Calculated properties

Within PBEsol+DMFT, La2NiP2 [I4/mmm] (+3% biaxial strain in the (100) plane, other dimensions held) is found to have a largest screened d-shell local moment in the paramagnetic phase of 0.256 μ_B, a max. d-shell μ_inst of 0.985 μ_B and a mass enhancement m*/m of 1.366.

ScTiIr2 [Cmmm] was studied in PBEsol+DMFT, where its largest screened d-shell local moment in the paramagnetic phase equals 0.130 μ_B, its max. d-shell μ_inst equals 1.560 μ_B and its mass enhancement m*/m equals 1.097.

Y3TiO [Pm-3m] (keeping the Y3ZrO lattice) was studied in PBEsol+DMFT, where its largest screened d-shell local moment in the paramagnetic phase equals 1.027 μ_B, its max. d-shell μ_inst equals 1.891 μ_B and its mass enhancement m*/m equals 1.500.

Nb2GeC MAX phase [P63/mmc] was studied in PBEsol+DMFT, where its largest screened d-shell local moment in the paramagnetic phase equals 0.063 μ_B, its max. d-shell μ_inst equals 1.692 μ_B and its mass enhancement m*/m equals 1.059.

Within PBEsol+DMFT, MnTl12 [Im-3] is found to have a largest screened d-shell local moment in the paramagnetic phase of 3.944 μ_B and a max. d-shell μ_inst of 4.013 μ_B.

Hf2MoAu [P4/mmm] was studied in PBEsol+DMFT, where its largest screened d-shell local moment in the paramagnetic phase equals 0.066 μ_B, its max. d-shell μ_inst equals 1.682 μ_B and its mass enhancement m*/m equals 1.038.

Within PBEsol+DMFT, CrAg5 [Cmmm] is found to have a largest screened d-shell local moment in the paramagnetic phase of 4.563 μ_B and a max. d-shell μ_inst of 4.613 μ_B.

Within PBEsol+DMFT, InMnGaF6 [P312] (-3% equibiaxial strain in (0001)) is found to have a largest screened d-shell local moment in the paramagnetic phase of 4.914 μ_B and a max. d-shell μ_inst of 4.923 μ_B.

Within PBEsol+DMFT, PtPdSn [C2/m] is found to have a largest screened d-shell local moment in the paramagnetic phase of 0.015 μ_B, a max. d-shell μ_inst of 0.689 μ_B and a mass enhancement m*/m of 1.012.

Within PBEsol+DMFT, TiSiC2 [P-4m2] (uniaxial [001] strain of -1%) is found to have a largest screened d-shell local moment in the paramagnetic phase of 0.017 μ_B and a max. d-shell μ_inst of 1.461 μ_B.

Within PBEsol+DMFT, CoAlGe [P4/nmm] (+1% equibiaxial strain in (110)) is found to have a largest screened d-shell local moment in the paramagnetic phase of 0.270 μ_B, a max. d-shell μ_inst of 1.359 μ_B and a mass enhancement m*/m of 1.460.

CoNiAl5 [Cm] was studied in PBEsol+DMFT, where its largest screened d-shell local moment in the paramagnetic phase equals 0.156 μ_B, its max. d-shell μ_inst equals 1.364 μ_B and its mass enhancement m*/m equals 1.204.